Calculated properties

(110)-oriented germanium with hydrogen surface termination outside the reaction site, band of the Ge-H stretch of GeH bonded to three Ge (2 modes per cell) at the reacting site before the step GeH3* → GeH* + H2(g) (at two bonded surface atoms (Ge-GeH3 and Ge-H)), lateral cell size 1.4 nm² | rev-vdW-DF2 (remark: not checked against measurements) | infrared intensity per cell for polarization perpendicular to the surface: 21 km/mol
low-density amorphous InGaZnO4 (5.53 g/cm³), In atom (neighbours O at 2.04, 2.06, 2.15, 2.20, 2.53 and 2.59 Å; nearest metal Zn at 2.98 Å), sample 4, generated by quenching, no defect introduced | HSE06 ΔSCF on r²SCAN geometries (remark: not checked against measurements; a learned potential made the glass) | In 3d BE shift vs. mean In BE of the defect-free film: 0.11 eV
monoclinic P21/c phase of ZrO2 with 1.56% uncompensated vacancies on the O sublattice, pseudomorphic to the polar phase's (001) plane biaxially strained by +2%, adopting its own minimum-energy orientation, Zr32O63 cell | r2SCAN meta-GGA (remark: not checked against measurements) | mean static dielectric constant at fixed strain: 19.9 | ε_zz(0) at fixed strain, z along the film normal, long and twofold axes perpendicular to z: 22.7 | mean optical dielectric constant: 5.02 | lowest eigenvalue of the clamped static dielectric tensor: 16.7 | middle principal static relative permittivity at fixed strain: 20.3 | largest principal static relative permittivity ε^S: 22.7
second transition state in the aqueous cleavage of the Si-H bond of SiH2F-H by water, 3 further explicit waters, in pure water, associative path; at this point: 2 H transfers | B3LYP-D4/C-PCM | Si–H_LG distance (LG: leaving group): 1.488 Å | imaginary frequency magnitude: 358 cm⁻¹
SiFI on Si-terminated RhSi(011) (MnP prototype, axes b < a < c) | RPBE//rev-vdW-DF2 (remark: the same calculation in rev-vdW-DF2 missed its lab check) | formation energy w.r.t. HF(g) + SiH4(g) + HI(g) + H2(g): -2.45 eV
free pair of neutral silicon and potassium atoms, lowest-energy state found, classical scattering from the repulsive branch, as a function of c.m. collision energy | scalar-relativistic ωB97M-V (remark: not checked against measurements) | cross section for momentum transfer at an energy of 100 eV: 3.40 Å² | cross section for momentum transfer at an energy of 300 eV: 1.83 Å² | cross section for momentum transfer at an energy of 1000 eV: 0.781 Å² | cross section for momentum transfer at an energy of 3000 eV: 0.334 Å²
amorphous HfO2 with 6.7 OH per nm², reaction O-[C4H12NSi]* + HfCp(NMe2)3 → O-Hf(C5H5)(NMe2)2* + [C4H12NSi]NMe2 (HfCp(NMe2)3 = (cyclopentadienyl)tris(dimethylamido)hafnium) at a full inhibitor layer of bis(dimethylamino)dimethylsilane (bound by SiMe2(NMe2)2 + H* → SiC4H12N* + C2H7N; 1.7 per nm²), 1.19 nm² cell, gas at 10 Pa | transition-state theory on r²SCAN+rVV10 (remark: not checked against measurements; a higher saddle may lie on the way; an unconfirmed saddle; one patch of a glass that a learned potential made; other bonds change too; with estimated vibrations) | log₁₀ of the Arrhenius prefactor for the surface reaction starting from the adsorbed state, in s⁻¹, at 250 °C: 8.1 | log10[k(250 °C)/s⁻¹] for the adsorbed precursor state reacting: -11.3
isolated slab of 6 cation layers cleaved from bulk α-Al2O3 (corundum, R-3c) along the (11-20) plane, indices referred to a 4.8 × 4.8 × 13.0 Å cell, in-plane lattice parameters optimized, as-cut areas used, clean surfaces | r²SCAN+rVV10 (remark: not checked against measurements) | mean nearest-neighbor cation–anion distance in cation layer 1 from the surface (two-face average): 1.846 Å | mean nearest-neighbor cation–anion distance in cation layer 2 from the surface (two-face average): 1.894 Å | mean nearest-neighbor cation–anion distance in cation layer 3 from the surface (two-face average): 1.894 Å
the gas-phase reaction Ru(C2H5)Cp(CO)2 + Si(NH2)4 → Ru(NHSi(NH2)3)(C2H5)(CO)2 + CpH, second reactant: a molecular model of an amino group; surface modeled: silicon nitride | transition-state theory with Eckart tunneling on ωB97M-V//ωB97X-D3(BJ) (remark: not checked against measurements; another of the model's groups binds in the highest saddle, which may lie too low) | log10 of the reaction efficiency k/k_coll at 100 °C in the high-pressure limit: -21.5 | log10 of the reaction efficiency k/k_coll at 200 °C in the high-pressure limit: -18.5 | log10 of the reaction efficiency k/k_coll at 300 °C in the high-pressure limit: -16.5 | log10 of the reaction efficiency k/k_coll at 400 °C in the high-pressure limit: -15.1
amorphous In-Ga oxide (In:Ga = 2:1), O atom (bonded to 3 In; 3.00 Å from the defect) at an O vacancy (charge +2; the missing O was bonded to 2 In and 1 Ga; nearest metals Ga at 1.8 Å, In at 2.5 Å, In at 2.6 Å, In at 2.9 Å and In at 3.4 Å) | r2SCAN meta-GGA (remark: not checked against measurements; a learned potential made the glass; includes a lasting rearrangement of the glass; without the cell's charged background, about 0.2 eV higher per unit of positive charge; with the core hole its sign may differ) | initial-state chemical shift of the O 1s binding energy from its mean in the defect-free film: -0.51 eV | O 1s binding energy shift in the initial-state approximation, relative to the same atom without the defect: 0.09 eV
the reaction AlBrI2* → AlBrI* + I* on Al-terminated Al3Ti(110) | harmonic transition-state theory on optB88-vdW//rev-vdW-DF2 (remark: the same calculation in rev-vdW-DF2 missed its lab check on barriers) | 200 °C forward rate constant, log10(k/s⁻¹): 12.1 | 300 °C forward rate constant, log10(k/s⁻¹): 12.1 | 400 °C forward rate constant, log10(k/s⁻¹): 12.2 | 300 °C reverse rate constant per site at unit coverages, log10(k/s⁻¹): 11.8 | log10 of the reactive sticking probability at 300 °C: 0.0
Rh_6 cluster on the clean GaN(10-10) surface, adsorption only, no surface reaction | r²SCAN+rVV10 (remark: this method missed its lab check; a larger cell may hold a lower, longer shape; the flat form isn't level) | energy of the heaped or upright form less the flat-lying form: 0.30 eV
amorphous In-Ga-Zn oxide (In:Ga:Zn = 2:1:3), H atom (of a hydroxyl; nearest O at 0.980 and 2.34 Å; its O has Zn at 2.00 Å (which has 4 O), In at 2.14 Å (5 O), In at 2.15 Å (5 O); H at 1.58 Å) at an O vacancy holding two H (charge +2; as one H on metal and a hydroxyl; the missing O was bonded to 1 In and 3 Zn; nearest metals Zn at 1.7 Å, Zn at 2.2 Å, Zn at 2.2 Å, In at 2.5 Å and Zn at 3.0 Å) | LAK on r²SCAN geometries (remark: such values missed their lab check, which had only other elements; a learned potential made the glass) | ²H quadrupole coupling constant C_Q: 0.247 MHz | EFG tensor asymmetry: 0.05
aqueous Si-C bond breaking with water as the reactant (Si(OH)3-CH2SiH3 cluster for SiC or SiCO), no further explicit waters, etchant at 1 mol/L, direct path with no adduct | ωB97M-V/SMD//B3LYP-D4 (remark: this method missed its lab check) | ΔE_elec of the reactant complex vs. separated reactants: -21.2 kJ/mol | electronic energy of the transition state relative to the separated reactants (Si-O forms, Si-C breaks and H transfer): 176.6 kJ/mol | electronic energy of the product complex relative to the isolated reactants: -94.9 kJ/mol
Mo(cyclo[CCHCHCHCHCH]) adsorbed on Si-terminated tetragonal MoSi2(112) | optB88-vdW//rev-vdW-DF2 (remark: the same calculation in rev-vdW-DF2 missed its lab check) | reaction energy of formation from solid molybdenum, gaseous CH4 and gaseous H2: 4.90 eV
reaction (MeCp)* + O* → cyclo[C(CH2)CHCHCHCH]* + OH* on Rh(211) | optB88-vdW//rev-vdW-DF2 (remark: the same calculation in rev-vdW-DF2 missed its lab check) | energy barrier measured from the isolated adsorbed reactants: 1.09 eV